Simulation summary

r2SCAN on HSE06 geometries gives a defect pair of a magnesium atom occupying an aluminum lattice site and a nitrogen atom occupying an oxygen lattice site in sapphire (Al2O3) (charge +3, spin 1/2, about C1 symmetry, nucleus: Mg with 5 O at 1.89 to 2.16 Å and 1 N at 2.11 Å, part of the defect, 2.11 Å from the atom with the most spin) a ²⁵Mg NQCC of -14.7 MHz and an integrated spin magnetization in the atom's Voronoi volume of 0.005 electrons.
HSE06 hybrid DFT gives a defect pair of a magnesium atom occupying a silicon lattice site and a vanadium atom occupying a silicon lattice site in 4H-SiC (P6_3mc, hexagonal) (4H polytype, charge +1, spin 1, on the hexagonal site of Si and the quasi-cubic site of Si, about Cs symmetry, nucleus: Mg with 4 C at 2.09 to 2.16 Å, part of the defect, 2.12 Å from the atom with the most spin) a ²⁵Mg NQCC of -9.94 MHz, a quadrupolar asymmetry parameter ηQ of 0.19, an integrated spin magnetization in the atom's Voronoi volume of 0.098 electrons, a l = 0 projected spin population in the atom's PAW sphere of -0.009 electrons, a p-orbital spin population in the atom's PAW sphere of 0.036 electrons and a d-orbital spin population in the atom's PAW sphere of 0.014 electrons.